Within r2SCAN meta-GGA, Ni4Ga3Si (R3, No. 146) is found to have a B_0 of 174 GPa.